Simulation summary

Crystal, Symmetry, System, Method, Remark, Result
rock-salt InAs (001) surface, Fm-3m, 14.1 Å film, rSCAN, -, DOS within ~0.2 eV of E_F 0.559 states/eV per atom
B19 MoIr, Pmma, "(001) surface, 14.4 Å film", PBEsol, -, DOS within ~0.2 eV of E_F 0.835 states/eV per atom
orthorhombic Ta2NbSi6 (001) surface, C222, 6.6 Å film, PBE, -, DOS within ~0.2 eV of E_F 0.868 states/eV per atom
1T-PtSe2, -, -, LDA, -, DOS within ~0.2 eV of E_F 0.261 states/eV per atom
rhombohedral CuZnSTe, R3m, -, PBEsol, -, DOS within ~0.2 eV of E_F 0.386 states/eV per atom; average Fermi velocity 4.853 10⁵ m/s
orthorhombic Nb2WMo (010) surface, Cmmm, 4.5 Å film, WC, -, DOS within ~0.2 eV of E_F 1.076 states/eV per atom
monoclinic CoNiO4, P2/m, "atomically thin sheet, 3 layers", PBE+D3(BJ), -, DOS within ~0.2 eV of E_F 0.453 states/eV per atom; spin polarisation near the Fermi level -83.88 %; largest on-site spin moment 0.719 μB
TaNbRu2, P4/mmm, -, PBE, -, DOS within ~0.2 eV of E_F 0.881 states/eV per atom; average Fermi velocity 3.970 10⁵ m/s; polycrystalline shear modulus in the Voigt-Reuss-Hill approximation 83.68 GPa; isotropic Young's modulus in the Voigt–Reuss–Hill (VRH) scheme 224.4 GPa; elastic stiffness constant C11 395.9 GPa; elastic stiffness constant C12 141.7 GPa
tetragonal ThRu2Ge2, I4/mmm, -, r²SCAN, -, DOS within ~0.2 eV of E_F 0.442 states/eV per atom
tetragonal Tl2NiSnTe4, I-42m, -, PBEsol, -, DOS within ~0.2 eV of E_F 0.809 states/eV per atom; spin polarisation near the Fermi level -15.12 %; largest on-site spin moment 0.293 μB
NiAs-type SnCu (10-10) surface, -, 10.7 Å film, PBEsol, -, DOS within ~0.2 eV of E_F 0.482 states/eV per atom
PtSeTe, P3m1, "(11-20) surface, 9.8 Å film", LDA, -, DOS within ~0.2 eV of E_F 0.297 states/eV per atom
CsCl-type RhIn, Pm-3m, "(110) surface, 6.8 Å film", PBEsol, -, DOS within ~0.2 eV of E_F 0.564 states/eV per atom
WPt, P4/mmm, -, r²SCAN, -, DOS within ~0.2 eV of E_F 0.672 states/eV per atom; average Fermi velocity 4.848 10⁵ m/s
hcp Ag (11-20) surface, -, 4.3 Å film, SCC-DFTB (tight binding), -, DOS within ~0.2 eV of E_F 0.385 states/eV per atom
orthorhombic TaW3Si8 (010) surface, Cmmm, 11.8 Å film, PBE, -, DOS within ~0.2 eV of E_F 0.427 states/eV per atom
trigonal Ru2Ni2SiGe (11-20) surface, P3m1, 6.2 Å film, PBE, -, DOS within ~0.2 eV of E_F 0.979 states/eV per atom
trigonal NiTeSe, P3m1, -, r2SCAN+rVV10, -, DOS within ~0.2 eV of E_F 0.442 states/eV per atom; average Fermi velocity 5.612 10⁵ m/s
SnPtSe4, P2/m, -, LDA, doubtful, DOS within ~0.2 eV of E_F 0.106 states/eV per atom
monoclinic PtNiGeSi (010) surface, P21/m, 3.6 Å film, PBEsol, doubtful, DOS within ~0.2 eV of E_F 0.367 states/eV per atom
α-Ti, P63/mmc, "(0001) surface, 4.6 Å film", PBEsol, -, DOS within ~0.2 eV of E_F 1.976 states/eV per atom
tetragonal WMoGe2Si2 (110) surface, P4mm, 7.0 Å film, PBE, doubtful, DOS within ~0.2 eV of E_F 0.692 states/eV per atom
tetragonal LaPtGe (110) surface, I41md, 6.1 Å film, r2SCAN+rVV10, -, DOS within ~0.2 eV of E_F 0.640 states/eV per atom
hexagonal LaAu3 (0001) surface, P63/mmc, 4.7 Å film, PBEsol, doubtful, DOS within ~0.2 eV of E_F 0.416 states/eV per atom
rhombohedral TiTaC2, R-3m, -, PBE, -, DOS within ~0.2 eV of E_F 0.294 states/eV per atom; average Fermi velocity 6.796 10⁵ m/s
orthorhombic VGeSn (010) surface, Fdd2, 11.2 Å film, rVV10, -, DOS within ~0.2 eV of E_F 0.903 states/eV per atom; spin polarisation near the Fermi level 11.28 %; largest on-site spin moment 1.505 μB
CoFe, Cmmm, "(010) surface, 4.0 Å film", PBE, -, DOS within ~0.2 eV of E_F 0.858 states/eV per atom; spin polarisation near the Fermi level -66.54 %; largest on-site spin moment 2.827 μB
rhombohedral Mg2Sn2As3, R3m, -, LDA, -, DOS within ~0.2 eV of E_F 0.331 states/eV per atom
tetragonal ZrGa3 (100) surface, I4/mmm, 9.7 Å film, PBEsol, -, DOS within ~0.2 eV of E_F 0.597 states/eV per atom
C40 TaSi2, P6422, "(0001) surface, 4.4 Å film", PBE, -, DOS within ~0.2 eV of E_F 0.598 states/eV per atom
cubic Li2ZnGe (110) surface, F-43m, 6.5 Å film, LDA, -, DOS within ~0.2 eV of E_F 0.329 states/eV per atom
trigonal TiMoN2 (10-10) surface, P-3m1, 9.8 Å film, PBE, -, DOS within ~0.2 eV of E_F 0.438 states/eV per atom